Computed values

## iron cobalt boride (Fe5Co3B8) in Cm, platinum incorporated on the cobalt sublattice (Pt_Co) (site 1 of 2), 1 in 6
SevenNet-0 (machine-learned potential) results
substitution energy: 1.6 eV